Computed values

BiCdO6Sb in P312, #149; r2SCAN; shear modulus 46 GPa; Young's modulus 122 GPa
Na2Cd15Si8O32 in P-1; r2SCAN; shear modulus 36 GPa; Young's modulus 96 GPa